dimer-reconstructed Si(100)-(2×1) surface with each dimer atom capped by one H, etch step (*Si)2(*SiH)SiF + HF(g) + H2O(g) → (*Si)(*SiH)SiF2 + *SiH + H2O(g) (HF breaking the Si-Si back bond, with H2O as the proton's relay), 1.18 nm² supercell by HSE06-D3(BJ)//r²SCAN+rVV10 (remark: r2SCAN+rVV10 missed its lab check on barriers; a higher saddle may lie on the way; the saddle covers only a later part of the step; the saddle covers only part of the step) -> backward barrier from the adsorbed product state 1.48 eV